{"compound": "La₂GeH₂", "space_group": "I4/mmm", "method": "r2SCAN", "bulk modulus B0 [GPa]": 58}
{"compound": "Ca₂AgSn₂", "space_group": "C2/m", "system": "(001) face", "method": "r2SCAN", "E_surf [J/m2]": 0.70}
{"compound": "Zr6O", "space_group": "P2221", "method": "r2SCAN", "calculated electronic band gap [eV]": 0.00}
{"compound": "niobium monoxide", "space_group": "Pm3̄m", "system": "neutral niobium vacancy defect", "method": "r2SCAN", "M_tot(with vacancy) − M_tot(pristine) [μB]": 0.00}